Q: What does LAK on r2SCAN geometries give for a Zn atom (neighbours O at 2.00, 2.03, 2.05 and 2.23 Å; H at 1.79 Å; nearest metal In at 2.93 Å; 1.79 Å from the defect) at interstitial H (charge -1; as H on metal; nearest metals Zn at 1.8 Å, In at 1.9 Å, Zn at 2.5 Å, In at 3.4 Å and Zn at 3.5 Å) in InGaZnO4 (amorphous, quench rate = 3 K/ps) (remark: such values missed their lab check; a learned potential made the glass; usually not the lowest form at this charge; includes a lasting rearrangement of the glass)?
A: The ⁶⁷Zn NQCC (C_Q) is 27.3 MHz and the EFG asymmetry parameter η is 0.31.

Q: What does HSE06-D3(BJ)//r2SCAN+rVV10 give for the etch step (*O)SiF3 + NH3(g) → *OH + SiF3(NH2)(g) (NH3 breaking the last Si-O back bond; once the site has reacted with 2 HF) on hydroxylated (101) face of α-cristobalite (SiO2) bearing 4.9 Q³ silanols per nm² (cell area 1.63 nm²) (remark: not checked against measurements)?
A: The energy of adsorption before reaction (negative = favourable) is -0.86 eV, the energy of the separated products relative to the separated reactants is 0.66 eV, the reaction energy from separated reactants to separated products at the most favorable site found is 0.57 eV, the reaction energy before product desorption (relative to isolated reactants) is -0.06 eV and the desorption energy E_des of the volatile product is 0.72 eV.